{"compound": "Ru2Co11NiZn2", "space_group": "I4/mmm", "system": "+2% biaxial strain in the (001) plane", "method": "PBEsol", "density of states within about 0.4 eV of the Fermi level [states/eV per atom]": 1.563, "spin polarisation near the Fermi level [%]": -26.93, "largest spin moment on one atom [μB]": 1.569, "energy relative to the unstrained cell [meV/atom]": 6.493, "mean in-plane stress, positive in tension [GPa]": 4.541}
{"compound": "cubic IrMoTaMn", "space_group": "F-43m, cubic", "method": "r2SCAN", "remark": "doubtful", "density of states within about 0.4 eV of the Fermi level [states/eV per atom]": 0.626, "spin polarisation near the Fermi level [%]": 73.80, "largest spin moment on one atom [μB]": 3.627, "orbital moment of the most magnetic element [μB]": 0.061}
{"compound": "tetragonal GaNi₉Ge₂", "space_group": "I4/mmm, tetragonal", "system": "I4/mmm configuration, 67% heteroatomic pairs", "method": "N12", "density of states within about 0.4 eV of the Fermi level [states/eV per atom]": 0.941, "spin polarisation near the Fermi level [%]": -4.98, "largest spin moment on one atom [μB]": 0.053}
{"compound": "orthorhombic Pd₅Pt₆Co", "space_group": "Cmmm, orthorhombic", "method": "r2SCAN", "density of states within about 0.4 eV of the Fermi level [states/eV per atom]": 1.113, "spin polarisation near the Fermi level [%]": -19.60, "largest spin moment on one atom [μB]": 2.302}
{"compound": "YTi3N4", "space_group": "P63/mmc", "method": "r2SCAN+SOC", "density of states within about 0.4 eV of the Fermi level [states/eV per atom]": 0.369}
{"compound": "rhombohedral Ru₃Al₃Ti₂", "space_group": "R-3m, rhombohedral", "method": "PBEsol", "density of states within about 0.4 eV of the Fermi level [states/eV per atom]": 0.798, "shear modulus (Hill average) [GPa]": 71.76, "Young's modulus (Hill average) [GPa]": 188.7, "elastic constant C11 [GPa]": 282.2, "elastic constant C12 [GPa]": 123.9, "elastic constant C13 [GPa]": 101.0}
{"compound": "trigonal Ta₂NiCo₆Si₂", "space_group": "P3m1, trigonal", "method": "BEEF-vdW", "density of states within about 0.4 eV of the Fermi level [states/eV per atom]": 0.968}
{"compound": "monoclinic Bi₂O₅", "space_group": "C2/c, monoclinic", "system": "constrained to the Sb₂O₅ lattice", "method": "PBEsol", "density of states within about 0.4 eV of the Fermi level [states/eV per atom]": 0.331}